Simulation summary

[RPBE//r2SCAN+rVV10] Si(100)-(2×1), with one H on each dimer atom, etch step I(g) → I (on its neighbour Si and a further Si), with the surface's Si-Si parted (the first reaction of I• near the Si-Si back bond of (*Si)2(*SiH)SiI), 1.18 nm² cell (remark: not checked against measurements; without the halogen atom's spin-orbit coupling): reaction energy relative to the separated reactants = 0.19 eV
[ωB97M-V/SMD//B3LYP-D4 with no outer waters] [Ce(C8H4O4)(H2O)8]⁺(aq), tricapped trigonal prismatic, doublet, ligand bound by 1 carboxyl O; ligand, in any protonation state: phthalate: Wiberg bond order between cerium and the coordinated carboxyl oxygen = 0.43, WBI_min(Ce–OH2) = 0.25, largest Ce–water Wiberg bond order = 0.31
[r2SCAN+rVV10] Ba5Sn4O13 member of the Ruddlesden-Popper homologous series, under stress-free conditions (remark: not checked against measurements): energy relative to 4 perovskite BaSnO3 + 1 rock-salt BaO = -456.2 meV per formula unit
[r2SCAN] O_i near the SiO2/Al0.25Ga0.75N interfaces (polar faces of Al0.25Ga0.75N), 5.1 Å into the Al0.25Ga0.75N from interface 2, the N face, (000-1), of Al0.25Ga0.75N against SiO2, bonded to 2 Al + 2 Ga at charge +2, bonded to 3 Al at charge -2 (remark: one site in one model; not converged with the cell's size; the same calculation in HSE06 missed its lab check): E_t − E_v (0/-2), Al0.25Ga0.75N = 2.08 eV